At the HSE level, tetragonal BiGa2P (space group No. 122) shows a lattice thermal conductivity along a at 300 K by the Boltzmann equation in HSE06 of 12.97 W/(m K), a lattice thermal conductivity along b at 300 K by the Boltzmann equation in HSE06 of 12.97 W/(m K), a lattice thermal conductivity along c at 300 K by the Boltzmann equation in HSE06 of 10.51 W/(m K), a free path beyond which half of the heat is carried at 300 K by the Boltzmann equation in HSE06 of 228.6 nm, a mean lattice thermal conductivity with one isotope of each element at 300 K by the Boltzmann equation in HSE06 of 12.30 W/(m K) and a share of the heat-carrying phonons' scattering that is by four-phonon collisions in HSE06 at 300 K of 12 %.
According to HSE, wurtzite-derived Zn2PN3 has a lattice thermal conductivity along a at 300 K by the Boltzmann equation in HSE06 of 29.17 W/(m K), a lattice thermal conductivity along b at 300 K by the Boltzmann equation in HSE06 of 26.46 W/(m K), a lattice thermal conductivity along c at 300 K by the Boltzmann equation in HSE06 of 32.44 W/(m K), a free path beyond which half of the heat is carried at 300 K by the Boltzmann equation in HSE06 of 310.3 nm, a mean lattice thermal conductivity with one isotope of each element at 300 K by the Boltzmann equation in HSE06 of 30.70 W/(m K) and a share of the heat-carrying phonons' scattering that is by four-phonon collisions at 300 K by the Boltzmann equation in HSE06 of 4.8 %.
At the HSE level, Lu2GeO5 (space group C2/c) shows a lattice thermal conductivity along a at 300 K by the Boltzmann equation in HSE06 of 3.70 W/(m K), a lattice thermal conductivity along b at 300 K by the Boltzmann equation in HSE06 of 3.08 W/(m K), a lattice thermal conductivity along c at 300 K by the Boltzmann equation in HSE06 of 2.98 W/(m K), a free path beyond which half of the heat is carried at 300 K by the Boltzmann equation in HSE06 of 46.3 nm, a mean lattice thermal conductivity with one isotope of each element at 300 K by the Boltzmann equation in HSE06 of 3.15 W/(m K) and a share of the heat-carrying phonons' scattering that is by four-phonon collisions at 300 K by the Boltzmann equation in HSE06 of 5.7 %.
According to HSE, tetragonal V2ThCaO8 (space group No. 119) has a lattice thermal conductivity along a at 300 K by the Boltzmann equation in HSE06 of 5.45 W/(m K), a lattice thermal conductivity along b at 300 K by the Boltzmann equation in HSE06 of 5.45 W/(m K), a lattice thermal conductivity along c at 300 K by the Boltzmann equation in HSE06 of 6.97 W/(m K), a free path beyond which half of the heat is carried at 300 K by the Boltzmann equation in HSE06 of 33.1 nm, a mean lattice thermal conductivity with one isotope of each element at 300 K by the Boltzmann equation in HSE06 of 5.97 W/(m K) and a share of the heat-carrying phonons' scattering that is by four-phonon collisions at 300 K by the Boltzmann equation in HSE06 of 6.7 %.